ωB97M(2) with measured sublimation enthalpies predicts that the reaction Pt(MeCp)(CH3)3(g) + 9 HCOOH(g) → Pt(s) + 18 CO(g) + 17 H2(g) (remark: the same calculation in ωB97M-V missed its lab check) has a reaction enthalpy at 298 K of 13.22 eV. ωB97M-V with measured sublimation enthalpies gives the overall reaction Ni(CH2CHCH2)2(g) + 17 O3(g) → Ni(s) + 6 CO2(g) + 17 O2(g) + 5 H2O(g) (remark: this method missed its lab check) a reaction enthalpy at 298 K of -71.01 eV. ωB97M-V with measured sublimation enthalpies and rev-vdW-DF2's formation energy of the solid predicts that the reaction NiCp(NO)(g) + 1/3 Si3H8(g) → NiSi(s) + 2/3 CpH(g) + 1/6 CH2CHCCH(g) + CO(g) + NH3(g) (remark: this method missed its lab check) has a reaction enthalpy at 298 K of -4.41 eV. ωB97M-V with measured sublimation enthalpies and rev-vdW-DF2's formation energy of the solid predicts that the reaction 5 Mo(CO)6(g) + 3/2 Si2H6(g) → Mo5Si3(s) + 30 CO(g) + 9/2 H2(g) (remark: this method missed its lab check) has a reaction enthalpy at 298 K of 6.98 eV. ωB97M(2) with measured sublimation enthalpies and rev-vdW-DF2's formation energy of the solid gives the reaction 2 Ni(PF3)4(g) + 3 AlI3(g) + 9/2 H2(g) → Ni2Al3(s) + 8 PF3(g) + 9 HI(g) (remark: the same calculation in ωB97M-V missed its lab check) a reaction enthalpy at 298 K of 13.01 eV. ωB97M-V with measured sublimation enthalpies predicts that the reaction W(CH3)6(g) + 3/4 (CH3)3CNH2(g) → W(s) + 3 CH3CH2CH3(g) + 3/4 NH3(g) (remark: this method missed its lab check) has a reaction enthalpy at 298 K of -5.63 eV. CCSD(T) with measured sublimation enthalpies gives the reaction IrCp(CO)2(g) + 11/4 O3(g) → Ir(s) + 3/4 CpH(g) + 5/4 CO2(g) + 2 CO(g) + 11/4 O2(g) + 1/4 H2O(g) a reaction enthalpy at 298 K of -9.37 eV. CCSD(T) with measured sublimation enthalpies and rev-vdW-DF2's formation energy of the solid gives the reaction Ti(C6H6)2(g) + 2 SiH4(g) → TiSi2(s) + C6H6(g) + 3 C2H4(g) + H2(g) a reaction enthalpy at 298 K of -1.36 eV.